{"formula": "Cu3O2F2", "sg": "P21/c", "case": "at 300 K", "xc": "r2SCAN", "3rd-order/2nd-order force ratio in percent for thermal displacements with classical statistics": 19, "% of heat-carrying phonon scattering from 4ph processes": 14, "tunnelling contribution as a percentage of thermal conductivity": 9}
{"formula": "gamma-Si3N4", "sg": "Fd-3m", "case": "at 600 K", "xc": "r2SCAN", "3rd-order/2nd-order force ratio in percent for thermal displacements with classical statistics": 13, "% of heat-carrying phonon scattering from 4ph processes": 4, "tunnelling contribution as a percentage of thermal conductivity": 3}
{"formula": "MgHgSe2", "sg": "P2_1/m, monoclinic", "case": "at 300 K", "xc": "r2SCAN+rVV10", "3rd-order/2nd-order force ratio in percent for thermal displacements with classical statistics": 24, "% of heat-carrying phonon scattering from 4ph processes": 21, "tunnelling contribution as a percentage of thermal conductivity": 9}
{"formula": "DyWB4", "sg": "Pbam, orthorhombic", "case": "at 300 K", "xc": "r2SCAN", "3rd-order/2nd-order force ratio in percent for thermal displacements with classical statistics": 11, "% of heat-carrying phonon scattering from 4ph processes": 2, "tunnelling contribution as a percentage of thermal conductivity": 1}
{"formula": "Sr2MnTiO6", "sg": "Fm-3m, cubic", "case": "at 300 K", "xc": "r2SCAN+U", "3rd-order/2nd-order force ratio in percent for thermal displacements with classical statistics": 14, "% of heat-carrying phonon scattering from 4ph processes": 13, "tunnelling contribution as a percentage of thermal conductivity": 7}
{"formula": "NiGaF6", "sg": "R-3, rhombohedral", "case": "at 600 K", "xc": "r2SCAN+U", "3rd-order/2nd-order force ratio in percent for thermal displacements with classical statistics": 26, "% of heat-carrying phonon scattering from 4ph processes": 14, "tunnelling contribution as a percentage of thermal conductivity": 12}
{"formula": "SrMg2BiSb", "sg": "P3m1", "case": "at 300 K", "xc": "r2SCAN+rVV10", "3rd-order/2nd-order force ratio in percent for thermal displacements with classical statistics": 20, "% of heat-carrying phonon scattering from 4ph processes": 10, "tunnelling contribution as a percentage of thermal conductivity": 1}
{"formula": "Li2GaAlSe4", "sg": "I-4, tetragonal", "case": "at 600 K", "xc": "r2SCAN", "3rd-order/2nd-order force ratio in percent for thermal displacements with classical statistics": 28, "% of heat-carrying phonon scattering from 4ph processes": 22, "tunnelling contribution as a percentage of thermal conductivity": 3}